{"formula": "3C-CSi", "xc": "DFT (PBE)", "energy relative to the R3m phase [meV atom⁻¹]": -0.20}